Task: estimate the r2SCAN+rVV10 result for Au3Sb2F18 (P21/c).
Answer: electron band mass 17.00 mₑ